Simulation summary

[PBEsol] trigonal SrLaIr (space group P3m1, No. 156), Gd-on-La substitution, 1 out of 9: a-axis length = 4.188 angstrom, c = 6.748 angstrom, average of the 3 shortest interatomic distances from the doping site = 2.724 angstrom, atomic volume change ΔΩ/Ω0 = -0.719 %